## Rh4NiIn5 (P4/mmm), (110) surface, 8.8 Å film
DFT-HSE06 results
work function Φ: 4.47 eV

## Ti4AlSiC2 (P-6m2, No. 187), (11-20) surface plane, 4.5 Å thick film
DFT-HSE06 results
work function Φ: 3.55 eV